Simulation summary

| Formula | Symmetry | System | Theory | Remark | Migration barrier for O by vacancies along the easiest path [eV] |
|---|---|---|---|---|---|
| Ti3SnO8 | Pmma | ion: O, by: vacancy, directions: 1 | r2SCAN+U (on a learned potential's structures, which DFT didn't relax again where its forces were small, with any size correction from that potential's own relaxations) | here with no correction for the supercell's size | 0.01 |
| orthorhombic SrPt$_{3}$O$_{6}$ | Cmmm | ion: O, by: vacancy, directions: 1 | r2SCAN (on a learned potential's structures, which DFT didn't relax again where its forces were small, with any size correction from that potential's own relaxations) | - | 2.68 |
| orthorhombic Mg$_{4}$NiO$_{5}$ | Fdd2 | ion: O, by: vacancy, directions: 1 | r2SCAN+U (on a learned potential's structures, which DFT didn't relax again where its forces were small, with any size correction from that potential's own relaxations) | here with no correction for the supercell's size | 0.42 |
| hexagonal Mg$_{2}$Mo$_{3}$O$_{8}$ | P6$_{3}$mc | ion: O, by: vacancy, directions: 1 | r2SCAN+U (on a learned potential's structures, which DFT didn't relax again where its forces were small, with any size correction from that potential's own relaxations) | here with no correction for the supercell's size | 1.42 |
| CuMg4O5 | I4/m | ion: O, by: vacancy, directions: 1 | r2SCAN+U (on a learned potential's structures, which DFT didn't relax again where its forces were small, with any size correction from that potential's own relaxations) | here with no correction for the supercell's size | 3.08 |
| tetragonal Ba$_{8}$Y$_{4}$CuW$_{3}$O$_{24}$ | I4/mmm | - | r2SCAN+U (on a learned potential's structures, which DFT didn't relax again where its forces were small, with any size correction from that potential's own relaxations) | here with no correction for the supercell's size | 1.51 |
| monoclinic K$_{2}$NaSbO$_{4}$ | P2/c | ion: O, by: vacancy, directions: 1 | r2SCAN (on a learned potential's structures, which DFT didn't relax again where its forces were small, with any size correction from that potential's own relaxations) | - | 0.45 |